Calculations on a vacancy on the silicon sublattice paired with phosphorus replacing germanium (VSi–PGe) in zinc blende SiGe (an ordered alloy, charge +1, atom: Ge with 3 Si at 2.40 to 2.47 Å, 2.1 Å from the defect) with r²SCAN yield a Bader charge of Ge (ground state) of -0.19 e.

Calculations on substitutional carbon paired with substitutional arsenic (CGe–AsGe) in germanium-I (expt. lattice, Q = -1) with r²SCAN yield a Bader charge of Ge (mean over 3 atoms 2.6 Å from the defect's centre) of 0.45 e, a Bader charge of Ge (mean over 3 atoms 3.4 Å from the defect's centre) of 0.09 e, a Bader charge of Ge (mean over 5 atoms 3.9 Å from the defect's centre) of -0.01 e, a Bader charge of Ge (mean over 3 atoms 4.7 Å from the defect's centre) of -0.01 e, a Bader charge of Ge (mean over 2 atoms 4.9 Å from the defect's centre) of -0.01 e and a Bader charge of Ge (mean over 3 atoms 5.4 Å from the defect's centre) of -0.01 e.

Calculations on a vacancy on the oxygen sublattice (VO) in rutile germanium oxide (charge +2, atom: Ge with 5 O at 1.77 to 1.87 Å, 2.1 Å from the defect) with r²SCAN yield a Bader charge of Ge (ground state) of 2.51 e and a change in the Bader charge of Ge (from the perfect crystal) of -0.07 e.